{"formula": "Y8Sb3Te4", "sg": "C2/m", "case": "P substitutional on Te (site 3 of 3), 1 in 8", "xc": "GGA-PBEsol", "substitution energy [eV]": -0.77}
{"formula": "Fr2ScAgCl6", "sg": "I4/mmm", "case": "S substitutional on Cl, 1 in 18", "xc": "HSE", "remark": "doubtful: it includes the strain energy of another functional's geometry", "substitution energy [eV]": 3.01}
{"formula": "K2LiSb", "sg": "Cmcm", "case": "Zn substitutional on Li, 1 in 8", "xc": "mBEEF", "remark": "doubtful: it includes the strain energy of another functional's geometry", "substitution energy [eV]": 1.19}
{"formula": "Li2NiIn", "sg": "F-43m", "case": "Ag substitutional on Li (next to 4 Li and 4 Ni), 1 in 16", "xc": "r²SCAN", "substitution energy [eV]": 0.13}